amorphous InGaZnO$_4$ with a low mass density of 5.24 g cm⁻³, O atom (bonded to 1 In and 3 Zn; 3.82 Å from the defect) at interstitial H (charge -1; as H on metal; nearest metals Ga at 1.6 Å, Zn at 2.4 Å, Zn at 2.4 Å, Zn at 2.8 Å and In at 3.0 Å) by HSE06 on r2SCAN geometries (remark: such values missed their lab check; a learned potential made the glass; usually not the lowest form at this charge) → quadrupole coupling C_Q of ¹⁷O 1.41 MHz